Compound  Symmetry  System  Functional  Result
CsLiAgCl$_2$I  P2$_1$, No. 4  -  PET-MAD-S 1.6 (machine-learned potential)  speed of sound (shear waves, polycrystal) 1.021 km/s; Θ$_D$ (elastic) 106.3 K
GaAl$_2$N$_2$P  P3m1, No. 156  -1.5% axial strain in the [11$\bar{2}$0] direction  hybrid DFT (HSE06)  average DOS within approximately ±0.2 eV of the Fermi level 0.038 states/eV per atom
NaLiMgS$_2$  P3m1, No. 156  -  DFT-PBEsol  one-third of the trace of the high-frequency dielectric tensor 4.061; directionally averaged long-wavelength refractive index 2.015; Δn (n$_e$ − n$_o$) 0.007
LaRuRhAs$_2$  I$\bar{4}$m2, No. 119  lattice parameters set to CaRuRhAs$_2$ values  WC  average DOS within approximately ±0.2 eV of the Fermi level 0.570 states/eV per atom
TiRhAg$_2$  I4/mmm, No. 139  at a pressure of 1.5 GPa  DFT-PBEsol  cell volume per atom 15.1 Å3/atom
TaPt$_2$Al  P4/mmm, No. 123  -  DFT (r2SCAN)  heat of formation -0.84 eV atom⁻¹
wolframite-type InVO$_4$  P2/c, No. 13  -  DFT-PBEsol  lowest Γ-point phonon frequency excluding acoustic modes (imaginary reported as negative) 89.07 cm⁻¹
Sn$_2$Ge$_3$SeTe$_4$  R3m, No. 160  biaxial ε$_∥$ = -1.6%, (11$\bar{2}$0) plane  rVV10  cell volume per atom 29.5 Å3/atom